Simulation summary

## InGaZnO4 (amorphous), O atom (bonded to 2 In, 1 Ga and 1 Zn; to 1 In, 1 Ga and 1 Zn without the defect; 3.98 Å from the defect) at an O vacancy holding one H (charge +1; as H on metal; the missing O was bonded to 1 In, 1 Ga and 2 Zn; nearest metals Ga at 1.9 Å, In at 2.3 Å, Zn at 2.6 Å, Zn at 3.1 Å and In at 3.6 Å)
DFT (r2SCAN) results
remark: not checked against measurements; a learned potential made the glass; includes a lasting rearrangement of the glass; without the cell's charged background, about 0.2 eV higher per unit of positive charge; with the core hole its sign may differ
initial-state O 1s core-level binding energy shift relative to the O average in the defect-free film: -0.24 eV
initial-state ΔBE(O 1s) vs. the same atom without the defect: 0.34 eV